Calculations on MoRu3 (#194) with r²SCAN yield an unscreened plasma frequency of 5.66 eV, a √⟨v_F²⟩ of 4.14 ×10⁵ m/s, a ρ·λ of 6.94 ×10⁻¹⁶ Ω m², a min. plasma freq. of 4.99 eV, a largest intraband plasma frequency of 6.81 eV and a resistivity scaling figure of merit ρλ for the best axis of 4.69 ×10⁻¹⁶ Ω m².
With r²SCAN, we obtain for MnCu3Au4 (Pmma) an unscreened plasma frequency of 6.33 eV, a √⟨v_F²⟩ of 9.04 ×10⁵ m/s, a ρ·λ of 12.3 ×10⁻¹⁶ Ω m², a min. plasma freq. of 6.16 eV, a largest intraband plasma frequency of 6.44 eV and a resistivity scaling figure of merit ρλ for the best axis of 11.3 ×10⁻¹⁶ Ω m².
Calculations on Ba2Rh4Sb3As (#115) with r²SCAN yield an unscreened plasma frequency of 3.78 eV, a √⟨v_F²⟩ of 4.82 ×10⁵ m/s, a ρ·λ of 17.6 ×10⁻¹⁶ Ω m², a min. plasma freq. of 2.24 eV, a largest intraband plasma frequency of 4.35 eV and a resistivity scaling figure of merit ρλ for the best axis of 13.2 ×10⁻¹⁶ Ω m².
Calculations on Rb3Sb2OCl10 (#139) with r2SCAN+rVV10 yield an unscreened plasma frequency of 1.25 eV, a √⟨v_F²⟩ of 2.52 ×10⁵ m/s, a ρ·λ of 84.3 ×10⁻¹⁶ Ω m², a min. plasma freq. of 1.21 eV, a largest intraband plasma frequency of 1.33 eV and a resistivity scaling figure of merit ρλ for the best axis of 80.0 ×10⁻¹⁶ Ω m².
Calculations on Na2Sr6Rh (#225) with r²SCAN yield an unscreened plasma frequency of 2.56 eV, a √⟨v_F²⟩ of 4.83 ×10⁵ m/s, a ρ·λ of 39.4 ×10⁻¹⁶ Ω m² and a transport spin polarization of 13 %.
Calculations on Ni4Ga3 (R-3) with r²SCAN yield an unscreened plasma frequency of 4.87 eV, a √⟨v_F²⟩ of 4.43 ×10⁵ m/s, a ρ·λ of 9.87 ×10⁻¹⁶ Ω m², a min. plasma freq. of 4.43 eV, a largest intraband plasma frequency of 5.08 eV and a resistivity scaling figure of merit ρλ for the best axis of 9.24 ×10⁻¹⁶ Ω m².
With r²SCAN, we obtain for NiPt3Zn2 (#123) an unscreened plasma frequency of 4.02 eV, a √⟨v_F²⟩ of 4.55 ×10⁵ m/s, a ρ·λ of 15.7 ×10⁻¹⁶ Ω m², a min. plasma freq. of 2.73 eV, a largest intraband plasma frequency of 4.52 eV and a resistivity scaling figure of merit ρλ for the best axis of 12.0 ×10⁻¹⁶ Ω m².
With r²SCAN, we obtain for Ti2V4C3P3 (#15) an unscreened plasma frequency of 2.59 eV, a √⟨v_F²⟩ of 3.11 ×10⁵ m/s, a ρ·λ of 23.8 ×10⁻¹⁶ Ω m², a min. plasma freq. of 2.44 eV, a largest intraband plasma frequency of 2.85 eV and a resistivity scaling figure of merit ρλ for the best axis of 21.3 ×10⁻¹⁶ Ω m².